[r²SCAN] TiTaC2 (space group P4/mmm, #123): mean atomic volume = 10.7 A^3/atom